DFT results

We ran r2SCAN+D4 on Cu2ICl (space group P-4m2) (remark: doubtful: the cell and its end members may not have kept one structure) and found that its mixing energy relative to CuI and CuCl in the F-43m structure is 24.15 meV per atom.
We ran WC on Cu4ICl3 (space group P-43m) (remark: doubtful: it includes the strain energy of another functional's geometry) and found that its mixing energy relative to CuI and CuCl in the F-43m structure is 17.77 meV per atom.